First-principles data

| Formula | Theory | Remark | Shortest O–Si bond length between adsorbate and surface [Å] | Shortest C–Co bond length between adsorbate and surface [Å] | Shortest C–Si bond length between adsorbate and surface [Å] | Length of the longest C-C bond within the adsorbed species [Å] | Largest C-O bond length inside the adsorbate [Å] |
|---|---|---|---|---|---|---|---|
| CH3C(O)CC(CH3)O* on Co/Si-terminated CoSi2(110) | rev-vdW-DF2 | the surface itself rearranges | 1.69 | 1.97 | 1.92 | 1.52 | 1.45 |